## clean NiAl(110) slab, surface Ni atom (bonded to 6 Al and 4 Ni, and to Si of the adsorbate; 0.1 Å below the adsorbate-free surface's top heavy atom) beside reacted SiHCl3 (split into Cl2HSi (on Ni) and Cl (on Al and Ni)), surface coverage 1.08 nm⁻²
r2SCAN ΔSCF on r2SCAN+rVV10 geometries results
remark: its lab check passed, but had no case like this; other products may be lower
Ni 2p3/2 XPS peak position on a Fermi-referenced binding-energy scale calibrated with one measured line: 853.56 eV
binding energy offset of the nickel 2p3/2 photoemission peak from the substrate's own peak: 0.68 eV
Ni 2p3/2 core-level shift excluding final-state screening, relative to the same line of the substrate: 0.64 eV
ΔBE_final(Ni 2p3/2) vs. substrate peak: 0.04 eV

## bare (010) surface of NiSi (space group Pnma, b < a and b < c), surface Ni atom (bonded to 5 Si, and to Se of the adsorbate; level with the adsorbate-free surface's top heavy atom) beside reacted H2Se (split into Se (on Ni and Si) and 2 × H (on Si)), surface coverage 0.89 nm⁻²
r2SCAN ΔSCF on r2SCAN+rVV10 geometries results
remark: its lab check passed, but had no case like this; the thin slab distorts; the surface is metastable, as it has a lower form; its calibration, in a metal, may not carry over; other products may be lower
Ni 2p3/2 XPS peak position on a Fermi-referenced binding-energy scale calibrated with one measured line: 853.05 eV